First-principles data

The F_O–Y_Ge center in alpha-quartz GeO2 in P3121 (charge +1, spin 1/2, about C1 symmetry, nucleus: Ge with 4 O at 1.73 to 1.74 Å, 3.6 Å from the atom with the most spin) was studied in DD-PBE0 on HSE06 geometries, where its germanium-73 quadrupole coupling constant (QCC) equals -10.7 MHz and its Voronoi spin population of the atom equals -0.001 electrons.
Within HSE06, the Ge_La–Y_La center in A-La2O3 (charge 0, spin 1/2, about Cs symmetry, nucleus: Ge with 4 O at 1.88 to 1.93 Å, part of the defect and with the most spin) (remark: this charge is never the stable one) is found to have a germanium-73 quadrupole coupling constant (QCC) of 25.3 MHz, a η_EFG of 0.23, a Voronoi spin population of the atom of 0.440 electrons, a PAW-sphere s spin population of the atom of 0.195 electrons, a p-projected spin magnetization within the atom's PAW sphere of 0.086 electrons and a N_d↑ − N_d↓ in the atom's PAW sphere of 0.009 electrons.